| Formula | Symmetry | Case | Theory | Thermoelectric power at 600 K and a carrier density of 1e+18 cm⁻³ [uV/K] | Thermoelectric power at 600 K and a carrier density of 1e+19 cm⁻³ [uV/K] | Thermoelectric power at 600 K and a carrier density of 1e+20 cm⁻³ [uV/K] | Thermoelectric power at 600 K and a carrier density of 1e+21 cm⁻³ [uV/K] |
|---|---|---|---|---|---|---|---|
| α-Bi2O2(SeO3) | Aem2, orthorhombic | holes in the valence band | r²SCAN + spin-orbit coupling | 687 | 488 | 290 | 98 |
| cubic Sr2Ta2O7 | Fd-3m, cubic | conduction electrons | r²SCAN + spin-orbit coupling | -677 | -480 | -288 | -124 |